| formula | space group | case | theory | remark | surface energy σ [J/m^2] |
|---|---|---|---|---|---|
| InScO3 | R3m | (11-20)-oriented surface, 6.8 Å film | MACE-MPA-0 (machine-learned potential) | - | 0.91 |
| ZrAuIn | P63mc | (11-20) surface, 9.1 Å film | HISS | doubtful: it includes the strain energy of another functional's geometry | 1.74 |
| Ga2Al3As3Sb2 | I-4m2 | (100)-oriented surface, 8.3 Å film | HSE06 hybrid DFT | - | 0.63 |
| ZrPd6Au2 | C2/m | (100)-oriented surface, 12.6 Å film | SevenNet-0 (machine-learned potential) | - | 1.24 |
| Ca2RuH6 | Fm-3m | (111)-oriented surface, 8.2 Å film | DFT (PBEsol) | - | 0.59 |
| Hf2IrPd | Cmcm | (010)-oriented surface, 9.6 Å film | DFT-LDA | doubtful: it includes the strain energy of another functional's geometry | 2.12 |
| Y3AsS2 | Immm | (100) surface, 5.9 Å film | r²SCAN+rVV10 | - | 1.42 |
| YHfIr2 | P4/mmm | (110)-oriented surface, 9.1 Å film | DFT (PBEsol) | - | 1.68 |